First-principles data

orthorhombic CuFeAlO₄ (C222₁); r2SCAN+U; average Bader charge of Cu: 1.23 e; average Bader charge of Fe: 1.94 e; average Bader charge of Al: 2.56 e; average Bader charge of O: -1.43 e
trigonal Zr₂PdCu₃Al₂ (P3m1); r2SCAN; average Bader charge of Zr: 1.61 e; average Bader charge of Pd: -1.94 e; average Bader charge of Cu: -1.27 e; average Bader charge of Al: 1.27 e